{"compound": "WMoO4", "space_group": "P-6m2", "method": "DFT (LDA)", "remark": "doubtful: it includes the strain energy of another functional's geometry", "formation energy from the elements [eV per atom]": -2.3}
{"compound": "Cd2SSe", "space_group": "Cm, no. 8", "system": "44% unlike-species pairs, Cm ordering", "method": "revPBE", "remark": "doubtful: it includes the strain energy of another functional's geometry", "formation energy from the elements [eV per atom]": -0.6}
{"compound": "AlB4P5", "space_group": "R3m", "method": "PET-MAD-S 1.6 (machine-learned potential)", "formation energy from the elements [eV per atom]": -0.4}
{"compound": "Al2CuCGe", "space_group": "P3m1, no. 156", "method": "WC", "remark": "doubtful: it includes the strain energy of another functional's geometry", "formation energy from the elements [eV per atom]": 0.3}
{"compound": "Mg2SSe", "space_group": "P63mc, no. 186", "method": "SevenNet-l3i5 (machine-learned potential)", "formation energy from the elements [eV per atom]": -1.3}
{"compound": "Al2AgCo", "space_group": "P4/mmm, no. 123", "method": "DFT-PBEsol", "formation energy from the elements [eV per atom]": -0.3}
{"compound": "CuNb2MoCo8", "space_group": "P-4m2", "method": "DFT-PBE", "formation energy from the elements [eV per atom]": 0.0}
{"compound": "ZrHfO4", "space_group": "Cmmm, no. 65", "method": "MACE-MPA-0 (machine-learned potential)", "formation energy from the elements [eV per atom]": -3.6}
{"compound": "corundum-type Ta2Mg4O9", "method": "MACE-MPA-0 (machine-learned potential)", "formation energy from the elements [eV per atom]": -3.0}
{"compound": "Mn2LiO3", "space_group": "C2/c, no. 15", "method": "DFT-r2SCAN", "remark": "not the ground state; doubtful: it includes the strain energy of another functional's geometry", "formation energy from the elements [eV per atom]": -2.0}
{"compound": "AgLiO", "space_group": "P-42m, no. 111", "method": "SevenNet-0 (machine-learned potential)", "formation energy from the elements [eV per atom]": -0.9}
{"compound": "Cu2AgRh", "space_group": "Pmm2, no. 25", "method": "DFT-PBEsol", "formation energy from the elements [eV per atom]": 0.2}
{"compound": "zinc-blende ZrC", "method": "RPBE", "formation energy from the elements [eV per atom]": -0.4, "observed": "ZrC (Fm-3m): formation enthalpy -188 kJ/mol (298 K)"}
{"compound": "Ni2Cr2Zr2Si5", "space_group": "Ibam, no. 72", "method": "DFT-PBE", "formation energy from the elements [eV per atom]": -0.5}
{"compound": "Al2BeP2S", "space_group": "P-6m2, no. 187", "method": "PET-MAD-S 1.6+D3(BJ) (machine-learned potential)", "formation energy from the elements [eV per atom]": -0.4}
{"compound": "tetragonal TiBaO3", "method": "DFT-PBEsol", "formation energy from the elements [eV per atom]": -3.2, "observed": "formation enthalpy -1659.8 kJ/mol (298 K)"}